monoclinic Fe2 La2 N1 P2 (space group C2/m), (110)-oriented surface, 10.4 Å thick film | rMS-RPBEl | density of states within about 0.2 eV of the Fermi level 0.661 states/eV per atom
intermetallic CaMgPd, film, in (100) orientation,, ca. 14 Å thick, outermost magnesium exchanged for cadmium | GGA-PBEsol | density of states within about 0.2 eV of the Fermi level 0.405 states/eV per atom
monoclinic Ge3 Si3 Ta2 W1 (space group C2), (001)-oriented surface, 19.8 Å thick film | GGA-PBEsol | density of states within about 0.2 eV of the Fermi level 0.490 states/eV per atom
fcc RuH, (110)-oriented surface, 8.4 Å thick film | HSE | density of states within about 0.2 eV of the Fermi level 0.371 states/eV per atom
trigonal As1 Te2 (space group P-3m1) | r²SCAN | density of states within about 0.2 eV of the Fermi level 0.663 states/eV per atom
WCr2, (001) film, about 13 Å thick | MS1 (remark: doubtful) | density of states within about 0.2 eV of the Fermi level 0.430 states/eV per atom | spin polarisation near the Fermi level -2.31 % | largest spin moment on one atom 2.329 μB
tetragonal rubidium manganese selenide (RbMnSe2) (space group I-4m2), (100)-oriented surface, 3.9 Å thick film | r²SCAN | density of states within about 0.2 eV of the Fermi level 0.319 states/eV per atom | spin polarisation near the Fermi level 99.41 % | largest spin moment on one atom 3.903 μB
FePt2Au, (11-20) film, about 8 Å thick | LDA | density of states within about 0.2 eV of the Fermi level 0.784 states/eV per atom | spin polarisation near the Fermi level -36.91 % | largest spin moment on one atom 3.129 μB
trigonal magnesium lanthanum palladium germanide (MgLaPd2Ge2) (space group P-3m1), (10-10)-oriented surface, 3.7 Å thick film | GGA-PBEsol | density of states within about 0.2 eV of the Fermi level 0.692 states/eV per atom
trigonal intermetallic Sc2HfIr2 (space group P-3m1) | vdW-DF3-opt2 | density of states within about 0.2 eV of the Fermi level 0.588 states/eV per atom
LaCu2SnSb, (110) film, about 9 Å thick ({100} on the underlying tetragonal axes), with Ag for the outermost Cu | GGA-PBEsol (remark: doubtful) | density of states within about 0.2 eV of the Fermi level 0.442 states/eV per atom
Ba3Mg4La (space group P4/mmm) | r²SCAN+D3(BJ)-ATM | density of states within about 0.2 eV of the Fermi level 0.853 states/eV per atom